## surface reaction ZrI<sub>4</sub>* + AlH<sub>2</sub>* → AlH<sub>2</sub>I* + ZrI<sub>3</sub>* on an Al-terminated (110) slab of D0_23 ZrAl<sub>3</sub>
harmonic transition-state theory on r2SCAN+rVV10//rev-vdW-DF2 results
remark: the same calculation in rev-vdW-DF2 missed its lab check on barriers
base-10 logarithm of the per-site forward rate constant in s⁻¹ at 200 °C and unit coverages: 2.0
base-10 logarithm of the per-site forward rate constant in s⁻¹ at 300 °C and unit coverages: 3.9
base-10 logarithm of the per-site forward rate constant in s⁻¹ at 400 °C and unit coverages: 5.2
log10 of the reverse reaction rate per site in s⁻¹ at unit coverages and 300 °C: 4.1

## amorphous HfO2 on amorphous InGaZnO4, O vacancy with added 2 H (charge +4; 5.3 Å into the amorphous HfO2 from the interface; nearest its centre are O at 2.0 Å, Hf at 2.2 Å and H at 2.3 Å) in a stack
PBEsol on HSE06 geometries results
remark: atoms' shifts narrowly missed their lab check; one small model of the interface; includes a wider rearrangement of the stack; the passivant doesn't stay bonded at the defect
defect-induced initial-state ΔE<sub>B</sub>(Hf 4f) for one atom at a distance of 5.6 Å from the defect center: 0.31 eV

## α-Al<sub>2</sub>O<sub>3</sub> in R-3c, rhombohedral, (Si<sub>Al</sub>–H<sub>i</sub>) defect complex, net spin 1 μB at charge +1 and 0 μB at charge 0, in a metastable form at charge 0
HSE06 + one-dimensional multiphonon theory results
remark: one charge is never the lowest (negative U); other routes probably dominate; such values missed their lab check badly, and real capture can be far faster
hole capture cross-section σ<sub>p</sub> at 150 K via direct multiphonon emission, defect charge q = 0 before capture: 3.9e-23 cm²
hole capture cross-section σ<sub>p</sub> at 450 K via direct multiphonon emission, defect charge q = 0 before capture: 2.7e-22 cm²
nonradiative hole capture coefficient at 300 K, direct multiphonon emission, for a centre initially in charge state 0: 6.4e-16 cm³/s
activation energy of the hole capture cross section near 300 K for charge state 0: 0.06 eV

## alpha-GaN, (B<sub>Ga</sub>–Va<sub>Ga</sub>) defect complex, in its lowest form at each charge
DD-r2SCAN results
remark: not checked against measurements
lowest principal value of the defect elastic dipole, q = -1, Fermi energy at the valence-band maximum (expansion positive): -16.4 eV
P<sub>2</sub> (principal elastic dipole components ordered P<sub>1</sub> ≤ P<sub>2</sub> ≤ P<sub>3</sub>, positive = expansive), q = -1, E<sub>F</sub> = E<sub>VBM</sub>: -11.6 eV
maximum eigenvalue of the elastic dipole tensor P<sub>ij</sub> for q = -1 and E<sub>F</sub> = E<sub>VBM</sub> (positive = expansive): -9.8 eV